Task: estimate the DFT-r2SCAN result for a Ga dangling bond (backed by three As) near the interface of Al2O3 on In0.5Ga0.5As(110) (1.2 Å into the In0.5Ga0.5As from interface 1, the upper (110) face of In0.5Ga0.5As against Al2O3, total charge 0, reaction: Ga• + H2O → Ga-OH + H) (remark: one path at one site in one model; the released atom ends up bonded, not free; a carrier stays in the bands, so the reacting atoms have another charge; only H's modes are counted; not checked against measurements).
Answer: ZPE correction to E_a,fwd with ordinary hydrogen (protium) -0.176 eV, ΔE_ZPE‡ (forward, D) -0.125 eV, ZPE correction to the reverse activation energy (H) -0.073 eV, ZPE correction to the reverse activation energy (D) -0.052 eV, zero-point energy of the products minus that of the reactants, with hydrogen -0.103 eV and ZPE correction to ΔE_rxn with D in place of H -0.073 eV

Q: What does DFT-r2SCAN give for a regular Si-O bond near the HfSiO4/Si(001) interface (0.1 Å into the Si from interface 1, the upper (001) face of Si against HfSiO4, total charge 0, reaction: Si-O + HF → Si-F + H-O) (remark: one path at one site in one model; the end is hardly a minimum; only H's modes are counted, with one too many at the saddle; not checked against measurements)?
A: The ZPE correction to E_a,fwd with ordinary hydrogen (protium) is 0.041 eV, the ΔE_ZPE‡ (forward, D) is 0.029 eV, the ZPE correction to the reverse activation energy (H) is 0.002 eV, the ZPE correction to the reverse activation energy (D) is 0.002 eV, the zero-point energy of the products minus that of the reactants, with hydrogen is 0.038 eV and the ZPE correction to ΔE_rxn with D in place of H is 0.027 eV.

Task: estimate the DFT-r2SCAN result for an intact Si–O bond close to the interface of SiO2 on Si0.75Ge0.25(001) strained to the Si lattice (0.6 Å into the Si0.75Ge0.25 from interface 1, total charge 0, reaction: Si-O + NH3 → Si-NH2 + H-O) (remark: one path at one site in one model; the bonds that change differ from those named; only H's modes are counted; not checked against measurements).
Answer: ZPE correction to E_a,fwd with ordinary hydrogen (protium) -0.161 eV, ΔE_ZPE‡ (forward, D) -0.114 eV, ZPE correction to the reverse activation energy (H) -0.125 eV, ZPE correction to the reverse activation energy (D) -0.088 eV, zero-point energy of the products minus that of the reactants, with hydrogen -0.036 eV and ZPE correction to ΔE_rxn with D in place of H -0.025 eV

Task: estimate the rev-vdW-DF2 result for the reaction Ru(C2H5)Cp(CO)2* → Ru(CH3CH)Cp(CO)2* + H* on Ru(10-11) (remark: the barrier may be far too high, as the path may not begin at the reactant's lowest pose).
Answer: zero-point energy correction to the forward activation energy -0.08 eV